orthorhombic Y<sub>3</sub>Se<sub>2</sub>S in Immm by r²SCAN+rVV10 -> total magnetic moment per atom 0.00 μB/atom
orthorhombic bismuth(III) sulfide (Bi<sub>2</sub>S<sub>3</sub>) in Pnma by a photodiode's simulation (drift-diffusion, with HSE06's gap and AMSET on r²SCAN's bands) -> PD bandwidth 1.25 GHz, bandwidth-efficiency product 1.25 GHz, J<sub>sat</sub> 432.3 A/cm², quantum efficiency under 670 nm illumination 100 %
tetragonal ScZrBi in I4/mmm by r²SCAN+rVV10 -> E<sub>f</sub> -0.60 eV atom⁻¹
orthorhombic Ta<sub>2</sub>NbPt<sub>3</sub> in Pmma by r2SCAN meta-GGA -> calculated electronic band gap 0.00 eV